{"compound": "Hg3Zn3Se2Te4", "space_group": "Pmm2", "system": "neutral Hg-site vacancy (V_Hg) (site 2 of 3), 24-atom cell, from the pure elements", "method": "HSE06 hybrid DFT", "defect formation energy [eV]": 1.19}
{"compound": "TiCu2Ge", "space_group": "P4/mmm", "system": "neutral C interstitial (C_i), 32-atom cell, from the pure elements", "method": "r2SCAN meta-GGA", "defect formation energy [eV]": 0.21}
{"compound": "Zr3RuFe2", "space_group": "P4/mmm", "system": "neutral Zr-site vacancy (V_Zr) (8-fold site), 24-atom cell, from the pure elements", "method": "HSE06 hybrid DFT", "remark": "doubtful: it includes the strain energy of another functional's geometry", "defect formation energy [eV]": 1.48}
{"compound": "Pd9Cu2Bi", "space_group": "P4/mmm", "system": "neutral Bi-on-Cu antisite (Bi_Cu), 24-atom cell, from the pure elements", "method": "rev-vdW-DF2", "remark": "doubtful: it includes the strain energy of another functional's geometry", "defect formation energy [eV]": -0.40}
{"compound": "YNiGe", "space_group": "Pnma", "system": "neutral Ni-on-Ge antisite (Ni_Ge), 24-atom cell, from the pure elements", "method": "DFT-LDA", "remark": "doubtful: it includes the strain energy of another functional's geometry", "defect formation energy [eV]": 1.84}
{"compound": "WMn2Pt9", "space_group": "P4/mmm", "system": "neutral H interstitial (H_i), 24-atom cell, from the pure elements", "method": "rMS-RPBEl", "remark": "doubtful: it includes the strain energy of another functional's geometry", "defect formation energy [eV]": 0.63}
{"compound": "CaScPt2Al", "space_group": "I-4m2", "system": "neutral Ca-on-Sc antisite (Ca_Sc), 45-atom cell, from the pure elements", "method": "HSE06 hybrid DFT", "remark": "doubtful: it includes the strain energy of another functional's geometry", "defect formation energy [eV]": 1.54}
{"compound": "ordered VW0.5Mo0.5S4", "space_group": "P-6m2", "system": "neutral Li interstitial (Li_i), 36-atom cell, from the pure elements", "method": "HSE06+D3(BJ)", "remark": "doubtful: it includes the strain energy of another functional's geometry", "defect formation energy [eV]": -2.20}
{"compound": "Ir2NiCu2Al3", "space_group": "Cmm2", "system": "neutral Ir-on-Cu antisite (Ir_Cu), 32-atom cell, from the pure elements", "method": "r2SCAN+rVV10", "defect formation energy [eV]": -0.06}
{"compound": "MoVSe4", "space_group": "Pmma", "system": "neutral Se-on-V antisite, 24-atom cell, from the pure elements", "method": "HSE06 hybrid DFT", "remark": "doubtful: it includes the strain energy of another functional's geometry", "defect formation energy [eV]": 4.67}
{"compound": "ordered InP0.625As0.25Sb0.125", "space_group": "Amm2", "system": "neutral P-on-In antisite (P_In) (site 4 of 4), 32-atom cell, from the pure elements", "method": "r2SCAN meta-GGA", "remark": "doubtful", "defect formation energy [eV]": 2.54}
{"compound": "Mo3InS3", "space_group": "P63/m", "system": "neutral S-site vacancy (V_S), 28-atom cell, from the pure elements", "method": "MACE-MPA-0 (machine-learned potential)", "defect formation energy [eV]": 3.10}
{"compound": "In2GaAl3Sb6", "space_group": "Pm", "system": "neutral Sb-site vacancy (V_Sb) (site 5 of 6), 24-atom cell, from the pure elements", "method": "HSE06 hybrid DFT", "remark": "doubtful: it includes the strain energy of another functional's geometry", "defect formation energy [eV]": 3.05}
{"compound": "MgCu9In2", "space_group": "C2/m", "system": "neutral Cu-site vacancy (V_Cu) (site 2 of 3), 36-atom cell, from the pure elements", "method": "vdW-DF2", "remark": "doubtful: it includes the strain energy of another functional's geometry", "defect formation energy [eV]": 0.25}
{"compound": "RbSO2H", "space_group": "C2/m", "system": "neutral Rb vacancy (5-fold site), 40-atom cell, from the pure elements", "method": "BEEF-vdW", "remark": "doubtful: it includes the strain energy of another functional's geometry", "defect formation energy [eV]": 3.89}
{"compound": "ordered CaHf0.5Zr0.5Sb2", "space_group": "P2/m", "system": "neutral Hf-on-Zr antisite (Hf_Zr), 32-atom cell, from the pure elements", "method": "r2SCAN meta-GGA", "defect formation energy [eV]": 0.35}